Calculated properties

| Crystal | Space group | System | Functional | Remark | Result | experiment |
|---|---|---|---|---|---|---|
| hexagonal FrRbS | P63/mmc | - | rev-vdW-DF2 | - | density 5.23 g/cm³; energy above competing phases 51 meV/atom | - |
| Sc3Zr6Al2Ge6Te | Pmmn | - | r2SCAN+rVV10 | - | shear modulus 62 GPa; Young's modulus 154 GPa | - |
| triclinic CuInZr2S6 | P-1 | (001) face | DFT-r2SCAN | - | surface energy 0.20 J/m2 | - |
| LaSbS3 | P21/c | - | an optimally tuned hybrid (PBE-based, with a spin-orbit correction) | - | calculated excess of the least direct gap over the band gap, by the optimally tuned hybrid 0.24 eV | - |
| tetragonal LiPd2Al | I4/mmm | - | DFT-r2SCAN | - | density 7.65 g/cm³; cohesive energy 4.15 eV/atom; states at Fermi level 0.265 per eV per atom | - |
| hexagonal KZn4Ga | P-6m2 | - | r2SCAN+rVV10 | - | volume 18.8 Å³/atom | - |
| monoclinic Sr2Pd2In | C2/c | (101) face | r2SCAN+rVV10 | - | work function 3.18 eV | - |
| rhombohedral RhAsSe | R3 | - | DFT-HSE06 | - | calculated least direct gap 1.54 eV; calculated band gap with spin-orbit coupling 1.09 eV | - |
| RbErS2 | R-3m | - | DFT-r2SCAN | - | formation energy -2.16 eV/atom | - |
| orthorhombic Cs3Mg2ZnAs3 | Pmmn | - | HSE06+D3 | - | magnetic moment 0.00 μB/atom | - |
| KCr2Te4 | P21/m | - | r2SCAN+rVV10 | the magnetic order is undecided | magnetic moment 0.80 μB/atom | - |
| zinc blende CdS | - | - | DFT-HSE06 | - | calculated band gap 2.10 eV | band gap 2.5 eV (β, zincblende) |
| antiperovskite Sr3BiN | - | - | r2SCAN+rVV10 | - | volume 28.1 Å³/atom | - |
| Ba3La7Cr7Ti3O30 | P1 | - | r2SCAN+U | the magnetic order is undecided | magnetic moment 0.06 μB/atom | - |
| trigonal Al8P6Te3 | P3m1 | - | DFT-HSE06 | - | calculated least direct gap 0.94 eV; calculated band gap with spin-orbit coupling 0.76 eV | - |
| orthorhombic NaNbO3 | Pnma | (001) face | DFT-r2SCAN | - | surface energy 1.03 J/m2 | - |